Computed values

HLE16 predicts that orthorhombic Cs<sub>2</sub>SnBrI<sub>3</sub> (Immm) (remark: doubtful) has a mean high-frequency relative permittivity of 3.861 and a direction-averaged n(0) of 1.965.

PBEsol predicts that rhombohedral SrPdCl<sub>6</sub> (R-3m) (remark: doubtful) has a mean high-frequency relative permittivity of 6.061 and a direction-averaged n(0) of 2.462.

AK13 gives BaGa2O4 (Ama2) a mean high-frequency relative permittivity of 3.008 and a direction-averaged n(0) of 1.734.

r2SCAN gives cubic Mg<sub>6</sub>HfO<sub>8</sub> (Fm-3m) a mean high-frequency relative permittivity of 3.154, a direction-averaged n(0) of 1.776 and a n<sub>e</sub> − n<sub>o</sub> of 0.000.

PBEsol predicts that tetragonal Pb<sub>4</sub>ZnS<sub>5</sub> (I4) (remark: doubtful) has a mean high-frequency relative permittivity of 14.62 and a direction-averaged n(0) of 3.823.

r2SCAN+D3(BJ) gives monoclinic In<sub>3</sub>GaTeSeS<sub>2</sub> (Pm) a mean high-frequency relative permittivity of 9.586 and a direction-averaged n(0) of 3.096.

PBEsol predicts that Sr2LuBiO6 (Fm-3m) has a mean high-frequency relative permittivity of 4.785, a direction-averaged n(0) of 2.188 and a n<sub>e</sub> − n<sub>o</sub> of 0.000.

PBEsol gives monoclinic CsAuO<sub>2</sub> (C2/m) (remark: doubtful) a mean high-frequency relative permittivity of 4.604 and a direction-averaged n(0) of 2.146.

r2SCAN gives cubic CdTe (uniaxial strain ε = +4.5% along [110]) (remark: doubtful) a mean high-frequency relative permittivity of 7.621, a direction-averaged lattice contribution to the thermal conductivity at 300 K of 5.755 W/m-K, an average κ<sub>L</sub> at 300 K (isotopically pure) of 5.862 W/m-K and a direction-averaged n(0) of 2.761. As measured, unstrained CdTe (F-43m) has a thermal conductivity of 6.3 W/(m K) and a refractive index of 2.84 (single crystal, infrared). As measured, unstrained CdTe (sphalerite, F-43m) has an electronic permittivity of 7.21.

N12 gives rhombohedral GaN (R3m) a mean high-frequency relative permittivity of 5.640, a direction-averaged n(0) of 2.375 and a n<sub>e</sub> − n<sub>o</sub> of 0.018. Experiment gives GaN (P63mc) an electronic permittivity of 5.35. Experiment gives GaN (hexagonal, P63mc) a refractive index of 2.4.

r2SCAN+D3(BJ) predicts that rhombohedral RbCd<sub>2</sub>BO<sub>3</sub>BrCl (R3) has a mean high-frequency relative permittivity of 2.492, a direction-averaged n(0) of 1.579 and a n<sub>e</sub> − n<sub>o</sub> of 0.016.

PBEsol predicts that orthorhombic Sr<sub>2</sub>HfS<sub>4</sub> (Pbam) (remark: doubtful) has a mean high-frequency relative permittivity of 6.268 and a direction-averaged n(0) of 2.504.

r2SCAN+D3(BJ) predicts that LaYO2Te (I4mm) has a mean high-frequency relative permittivity of 6.324, a direction-averaged n(0) of 2.515 and a n<sub>e</sub> − n<sub>o</sub> of -0.245.

EV93 gives orthorhombic Bi<sub>2</sub>GeO<sub>5</sub> (Cmc2<sub>1</sub>) a mean high-frequency relative permittivity of 4.879 and a direction-averaged n(0) of 2.209.

PBEsol gives monoclinic CsZnInBr<sub>2</sub>Cl<sub>4</sub> (C2) a mean high-frequency relative permittivity of 3.047 and a direction-averaged n(0) of 1.746.

PBEsol predicts that monoclinic La<sub>2</sub>Al<sub>2</sub>SeS<sub>3</sub> (Pm) (remark: doubtful) has a mean high-frequency relative permittivity of 13.88 and a direction-averaged n(0) of 3.725.

PBEsol gives orthorhombic KInH<sub>2</sub> (Cmcm) (remark: doubtful) a mean high-frequency relative permittivity of 6.148 and a direction-averaged n(0) of 2.479.

PBEsol predicts that tetragonal In<sub>2</sub>Al<sub>3</sub>As<sub>5</sub> (I-4m2) (same cell size and shape as Ga<sub>2</sub>Al<sub>3</sub>As<sub>5</sub>) (remark: doubtful) has a mean high-frequency relative permittivity of 10.49 and a direction-averaged n(0) of 3.239.

LDA predicts that Mg4SSe2Te (P-4m2) has a mean high-frequency relative permittivity of 4.931, a direction-averaged n(0) of 2.220 and a n<sub>e</sub> − n<sub>o</sub> of 0.000.

r2SCAN predicts that tetragonal SrInAlTe<sub>4</sub> (P4/nbm) has a mean high-frequency relative permittivity of 7.256 and a direction-averaged n(0) of 2.694.

r2SCAN predicts that monoclinic RbCdIrBr<sub>4</sub>Cl<sub>2</sub> (C2) (+3.6% (100) biaxial strain) has a mean high-frequency relative permittivity of 3.213 and a direction-averaged n(0) of 1.792.

r2SCAN+D3(BJ) predicts that tetragonal Li<sub>2</sub>CdSnS<sub>4</sub> (I-42m) (+3% (001) biaxial strain) has a mean high-frequency relative permittivity of 4.792, a direction-averaged n(0) of 2.189 and a n<sub>e</sub> − n<sub>o</sub> of -0.112.

PBEsol gives monoclinic BaTaNbO<sub>6</sub> (Cm) a mean high-frequency relative permittivity of 4.089 and a direction-averaged n(0) of 2.022.

PBEsol predicts that ZnCd2Al2Se6 (P1) has a mean high-frequency relative permittivity of 6.618 and a direction-averaged n(0) of 2.572.

PBEsol gives orthorhombic CaZn<sub>4</sub>Se<sub>4</sub>Te (Imm2) (+4.5% [100]/[010] shear strain) (remark: doubtful) a mean high-frequency relative permittivity of 7.096 and a direction-averaged n(0) of 2.664.

PBEsol gives BaLaNO (R3m) (remark: doubtful) a mean high-frequency relative permittivity of 6.848 and a direction-averaged n(0) of 2.617.

PBEsol gives rhombohedral MgZn<sub>2</sub>In<sub>2</sub>O<sub>6</sub> (R3m) (-1% (11-20) biaxial strain) (remark: doubtful) a mean high-frequency relative permittivity of 4.679 and a direction-averaged n(0) of 2.163.

LDA predicts that trigonal BaMgO<sub>2</sub> (P3<sub>1</sub>21) has a mean high-frequency relative permittivity of 3.668, a direction-averaged n(0) of 1.915 and a n<sub>e</sub> − n<sub>o</sub> of 0.025.

r2SCAN predicts that tetragonal Na<sub>2</sub>HgSe<sub>2</sub> (I4/mmm) (+1.6% (001) biaxial strain) has a mean high-frequency relative permittivity of 4.069 and a direction-averaged n(0) of 2.017.

PBEsol predicts that hexagonal LaSF (P6<sub>3</sub>/mmc) has a mean high-frequency relative permittivity of 5.866, a direction-averaged n(0) of 2.422 and a n<sub>e</sub> − n<sub>o</sub> of 0.064. Measurements on LaSF (tetragonal, PbFCl type, P4/nmm) find a refractive index of 2.06 (least principal value, immersion).

GAM gives triclinic Pt<sub>2</sub>Te<sub>2</sub>ClF<sub>3</sub> (P1) a mean high-frequency relative permittivity of 6.986 and a direction-averaged n(0) of 2.643.

GAM gives triclinic RbSnInF<sub>6</sub> (P1) a mean high-frequency relative permittivity of 2.466 and a direction-averaged n(0) of 1.570.